First-principles data

PBE+D3(BJ) run on ZnSnO2 [P4mm] (remark: doubtful) finished: electron band mass = 0.32 mₑ
PBEsol run on Ba₂HfPbO₆ [P4/mmm] finished: electron band mass = 0.19 mₑ